| Formula | Symmetry | System | Method | Remark | Result |
|---|---|---|---|---|---|
| 4H-SiC | P63mc | Ta on Si's site, 4H polytype, charge -1, spin 1, on the quasi-cubic site of Si, about C3v symmetry, nucleus: Si with 4 C at 1.83 to 1.90 Å, 3.14 Å from the atom with the most spin, mean of 6 alike | HSE | the isotropic part lacks core polarization | principal ²⁹Si hyperfine value (smallest in size) -24.8 MHz; principal ²⁹Si hyperfine value (middle in size) -25.4 MHz; principal ²⁹Si hyperfine value (largest in size) -28.6 MHz |
| O interstitial near the amorphous HfO2/amorphous In2O3 interface | - | 1.1 Å into the amorphous In2O3 from interface 2, bonded to 2 In + 1 O at charge +2, bonded to 1 Hf + 3 In at charge -2 | HISS | one site in one model; a metastable level in HSE06; includes a wider rearrangement of the stack; the defect moves or rebonds away from this site; not converged with the cell's size; the same calculation in HSE06 missed its lab check | transition level above valence band of amorphous In2O3 (-1/-2) 1.78 eV |
| amorphous SiO2 surface carrying 4.1 × 10¹⁴ OH/cm² | - | those unreacted O-H bonds that were held in place (5 per cell) around the step O-H* + SiMe3(OEt) → O-SiMe3* + EtOH, in-plane cell area of 1.5 nm² | finite-field PBEsol | not checked against measurements; one small patch, and a learned potential made the glass; each bond is taken as a local mode | summed infrared intensity of their stretches (before the step, field normal to the surface) 92 km/mol |
| bare (110)-oriented NiAl surface | - | ordered monolayer of the phosphonic acid C18H39O3P (R-PO(OH)2 → RPO3* + H2, R = octadecyl), 3.46 molecules/nm², 2 per cell | optB88-vdW on rev-vdW-DF2 geometries | not checked against measurements; noisy by about 0.05 eV | work function of the uncoated surface 4.89 eV |
| 2H-tungsten diselenide | - | Cl_Se-H_i pair, 2H polytype, at the measured lattice, charge 0, Cs symmetry, local vibrational mode: the highest of 3, mainly a stretch of W-H | r²SCAN | - | share of the mode's kinetic energy (on the defect's H) 0.99; angle of the motion from the c axis (for the defect's H) 45 degrees |
| clean Pd(111) | - | Si atom (in SiH; bonded to H, and to 3 Pd of the surface) of reacted SiH4 (split into SiH (on Pd) and 3 × H (on Pd)), surface coverage 0.95 nm⁻² | PBEsol ΔSCF on r2SCAN+rVV10 geometries | not checked against measurements; other products may be lower | core-level Si 2p3/2 binding-energy shift (relative to Si bonded to 4 H in gaseous SiH4, after adding the adsorbate-free surface's work function) -2.11 eV |
| a-GaZnO (Ga:Zn = 1:5) | - | Zn atom (bonded to 4 O; 3.74 Å from the defect) at an O vacancy with one H 2.1 Å away (charge -1; as H on metal; the missing O was bonded to 1 Ga and 2 Zn; the metals nearest to the vacant site are Ga at 1.4 Å, Zn at 1.7 Å, Zn at 1.7 Å, Zn at 2.9 Å and Ga at 3.2 Å) | r²SCAN | such values missed their lab check; a learned potential made the glass; metals trap two of the electrons, and in HSE06 such forms are almost never as stable as charge +1 | quadrupole coupling C_Q of ⁶⁷Zn 31.5 MHz; field-gradient asymmetry η 0.26 |
| reaction Ru(hfac)2(CO)2* → Ru(hfac)(CO)2* + hfac* on Ru(0001) precovered with 5.0 H per nm² | - | 1.59 nm² cell, hfac: hexafluoroacetylacetonate | harmonic transition-state theory on optB88-vdW//rev-vdW-DF2 | the same calculation in rev-vdW-DF2 missed its lab check on clean surfaces' barriers; the search may have missed a lower arrangement of the layer; any barrier to entering the layer is left out; DFT didn't follow the whole path; may be too fast, as any rise to the separated fragments isn't counted | log10 of the reaction probability per collision from the gas (300 °C, if the layer doesn't block it) 0.0 |
| dissociation step *W(C2H4)Cl5 → *WCl5 + *C2H4 on the (110) facet of W | - | - | optB88-vdW//rev-vdW-DF2 | the same calculation in rev-vdW-DF2 missed its lab check; the path may rise further; only an estimate, as no saddle converged | activation barrier from the adsorbed reactant 0.01 eV |
| monoclinic HfO2(001) sandwiched between Ti3AlC(001) electrodes | - | Hf atom (bonded to 5 O at 2.07 to 2.72 Å and 1 C at 2.20 Å; bonded to the added C; 2.7 Å into the monoclinic HfO2(001) from the electrode's outer plane) at C on O's site (1.5 Å outside the electrode's outer plane) in a stack | r2SCAN ΔSCF | atoms' shifts narrowly missed their lab check; one small model of the interface; atoms move off their sites; the stack's own moments are left out; without the defect, a final state screened by an electron from the metal, up to 1 eV under the poorly screened one; a final state screened by an electron from the metal, up to 1 eV under the poorly screened one; the frozen core made Hf's shifts 21% too large in test molecules | core-level Hf 4f binding-energy shift (relative to the same atom without the defect) -0.74 eV |
| a-In2O3 | - | 19 O atoms (those within 4 Å of the defect) at an O vacancy with one H 3.8 Å away (charge -1; as H on metal; the missing O was bonded to 3 In; the metals nearest to the vacant site are In at 1.8 Å, In at 1.9 Å, In at 2.2 Å, In at 3.5 Å and In at 3.5 Å) | r²SCAN | not checked against measurements; a learned potential made the glass; it may ionize in a larger cell; metals trap two of the electrons, and in HSE06 such forms are almost never as stable as charge +1; without the cell's charged background, about 0.2 eV higher per unit of positive charge | mean initial-state O 1s binding-energy shift (relative to the same atoms without the defect) 0.00 eV |
| polar o-HfO2 with 6.25% of the cations replaced by La and 1.56% of the O sites left vacant as compensation | - | (111)-oriented film at -2% epitaxial strain, biaxial, one Hf30La2O63 special quasirandom structure, uniform switching through the Pbcm phase, oxygen ions passing through the cation planes | DFT-LDA | not checked against measurements | switching barrier 138.8 meV per formula unit; energy of the reversed state relative to the start, with the dopants left in place 10.8 meV per formula unit; spontaneous polarization (half the charge switched along c) 64.5 μC/cm² |
| the reaction cyclo[CH2CH2CH2CH2CH2CH2]* → cyclo[CH2CH2CH2CH2CH2CH]* + H* on Si-terminated C49-TiSi2(021) (axes a < c < b) | - | - | harmonic transition-state theory on r2SCAN+rVV10//rev-vdW-DF2 | the same calculation in rev-vdW-DF2 missed its lab check on barriers | log10 of the forward rate constant in s⁻¹ (200 °C) -0.6; log10 of the forward rate constant in s⁻¹ (300 °C) 1.7; log10 of the forward rate constant in s⁻¹ (400 °C) 3.3; log10 of the backward rate constant in s⁻¹ (300 °C, per site at unit coverages) -3.2; log10 of the reaction probability per collision from the gas (300 °C) -10.4 |
| clean Rh(111) | - | band of the antisymmetric C-H stretch of CH3 bonded to O (2 modes per cell) at the reacting site before the step OMe* → O* + CH3* (earlier: OMe is adsorbed alone), in-plane cell area of 1.0 nm² | GGA-PBEsol | not checked against measurements | infrared intensity (per cell, field normal to the surface) 0.0 km/mol |
| free-standing (101)-cut membrane of rutile-structured GeO2 (P42/mnm) comprising 6 cationic layers | - | (2×1) surface cell of 46 Å², 2 HF adsorbed per side | one-shot HSE06 on r2SCAN+rVV10 orbitals and geometries | not checked against measurements; sensitive to the arrangement of H | change in ionisation energy from the bare film (from the bulk band edge, mean of both faces) 0.39 eV |
| tantalum nitride | P-62m | Br bound to the N vacancy, Br coordinated by 5 Ta and 6 N | r²SCAN | not checked against measurements; the small cell strains the interstitial, raising its energy | binding energy of interstitial Br to the vacancy (positive if they attract, without zero-point energy) 3.59 eV; binding energy of interstitial Br to the vacancy (positive if they attract, with zero-point energy) 3.59 eV |